PtCo3Si4 in R3, no. 146
functional: MACE-MPA-0 (machine-learned potential)
min. optical phonon freq. at Γ (imag. as negative): 102.5 cm^-1

GeSe, freestanding sheet
functional: DFT (LDA)
min. optical phonon freq. at Γ (imag. as negative): 76.40 cm^-1